Simulation summary

According to LDA, the Au₅CuBi₄ (110) surface (space group I4) (film 18.2 angstroms in thickness) has a mean density of states in a window of roughly ±0.2 eV centred on EF of 0.451 states/eV per atom.
At the LDA level, the NbAu₂ (001) surface (space group Cmcm) (film 4.8 angstroms in thickness) shows a mean density of states in a window of roughly ±0.2 eV centred on EF of 0.425 states/eV per atom.
At the r²SCAN level, a slab model of the (101) surface of MoCr₈ (around 8 Å thick, {310} surface in the parent cubic setting) shows a mean density of states in a window of roughly ±0.2 eV centred on EF of 0.958 states/eV per atom.
At the HSE level, the (110) surface of SrRh2SiGe (space group P4/nmm) (6.3 Å film) shows a mean density of states in a window of roughly ±0.2 eV centred on EF of 0.489 states/eV per atom.
According to HSE03+SOC, the SrCaSi₄ (100) surface (space group I4̄m2) (film 8.6 angstroms in thickness) has a mean density of states in a window of roughly ±0.2 eV centred on EF of 0.297 states/eV per atom.
At the GGA-PBEsol level, the RhPd₈ (100) surface (space group I4/mmm) (film 8.2 angstroms in thickness) shows a mean density of states in a window of roughly ±0.2 eV centred on EF of 2.396 states/eV per atom.
According to HSE, the ZrIn₂ (001) surface (space group I4₁/amd) (film 13.6 angstroms in thickness) has a mean density of states in a window of roughly ±0.2 eV centred on EF of 0.302 states/eV per atom.
According to GGA-PBEsol, MgRuGa (space group Amm2) has a mean density of states in a window of roughly ±0.2 eV centred on EF of 0.382 states/eV per atom, a VRH shear modulus G of 68.60 GPa, a Hill-averaged Young's modulus of 175.7 GPa, a νH of 0.281, a polycrystalline P-wave velocity of 5.522 km/s and a transverse elastic wave velocity in the polycrystal of 3.049 km/s.